First-principles data

monoclinic hafnium zirconate (Pc), W substitutional on Hf (W_Hf), total magnetic moment 3 μB for q = -1 and 2 μB for q = -2 by DD-r2SCAN (remark: one charge is never the lowest (negative U)) => generalized coordinate change ΔQ, charge states -1/-2 3.80 amu^½ Å, max. atomic displacement, -1/-2 0.25 Å
alpha-aluminum(III) oxide, Ga substitutional on Al (Ga_Al), total magnetic moment 0 μB for q = 0 and 1 μB for q = -1 by HSE06 (remark: one charge is never the lowest (negative U)) => generalized coordinate change ΔQ, charge states 0/-1 2.38 amu^½ Å, max. atomic displacement, 0/-1 0.20 Å
diamond cubic elemental silicon, defect pair of a Si vacancy and a substitutional Al atom (V_Si–Al_Si), total magnetic moment 2 μB for q = -1 and 1 μB for q = -2 by HSE06 (remark: the spin is unsure; it has rearranged away from the named sites) => generalized coordinate change ΔQ, charge states -1/-2 1.78 amu^½ Å, max. atomic displacement, -1/-2 0.26 Å
zinc-blende SiGe, Zn interstitial defect (Zn_i), ordered alloy, total magnetic moment 1 μB for q = +1 and 0 μB for q = 0 by HSE06 => generalized coordinate change ΔQ, charge states +1/0 0.44 amu^½ Å, max. atomic displacement, +1/0 0.02 Å
wurtzite gallium mononitride, defect pair of a N-site vacancy and a Ga-site vacancy (V_N–V_Ga), total magnetic moment 0 μB for q = 0 and 1 μB for q = -1 by HISS => generalized coordinate change ΔQ, charge states 0/-1 8.19 amu^½ Å, max. atomic displacement, 0/-1 0.56 Å
w-aluminium nitride, Al-site vacancy (V_Al), total magnetic moment 2 μB for q = +1 and 3 μB for q = 0 by HSE06 (remark: may be a broken-symmetry spin state) => generalized coordinate change ΔQ, charge states +1/0 0.90 amu^½ Å, max. atomic displacement, +1/0 0.07 Å
beta-Si3N4 (P63/m), B on Si's site next to interstitial H, net spin 1 μB at charge -1 and 0 μB at charge -2, in a metastable form at charge -2 by HSE06 (remark: one charge is never the lowest (negative U); it has rearranged away from the named sites; the pair isn't bound at some charges) => generalized coordinate change ΔQ, charge states -1/-2 2.91 amu^½ Å, max. atomic displacement, -1/-2 0.85 Å
hafnon (hafnium(IV) silicate), O-site vacancy (V_O), total magnetic moment 0 μB for q = -2 and 1 μB for q = -3 by r²SCAN (remark: the spin is unsure; a lower electronic state was found) => generalized coordinate change ΔQ, charge states -2/-3 1.80 amu^½ Å, max. atomic displacement, -2/-3 0.11 Å
monoclinic zirconium(IV) oxide, Ru substitutional on Zr (Ru_Zr), total magnetic moment 0 μB for q = -2 and 1 μB for q = -3 by r²SCAN (remark: one charge is never the lowest (negative U); one charge would lose its carrier to a band) => generalized coordinate change ΔQ, charge states -2/-3 10.25 amu^½ Å, max. atomic displacement, -2/-3 0.95 Å
alpha-quartz SiO2 (P3221), vacancy of O next to a vacancy of Si, net spin 0 μB at charge +2 and 1 μB at charge +1, in a metastable form at charge +2 by DD-r2SCAN (remark: a lower electronic state was found; it has rearranged away from the named sites; one charge is never the lowest (negative U); an unsure charge correction) => generalized coordinate change ΔQ, charge states +2/+1 19.31 amu^½ Å, max. atomic displacement, +2/+1 1.38 Å
baddeleyite-type hafnium(IV) oxide, Se substitutional on O (Se_O), O site type: 3 × Hf at mean 2.08 Å, spin polarization 0 μB at q = 0 and 1 μB at q = -1 by DD-r2SCAN => generalized coordinate change ΔQ, charge states 0/-1 2.60 amu^½ Å, max. atomic displacement, 0/-1 0.19 Å
beta-gallium sesquioxide (C2/m), W substitutional on Ga (W_Ga), Ga site type: 6 × O at mean 2.00 Å, spin polarization 1 μB at q = +2 and 2 μB at q = +1 by DD-r2SCAN => generalized coordinate change ΔQ, charge states +2/+1 1.76 amu^½ Å, max. atomic displacement, +2/+1 0.13 Å